DFT results

monoclinic AgK3Br3I (Cm); HSE06; effective mass of electrons: 0.38 m_0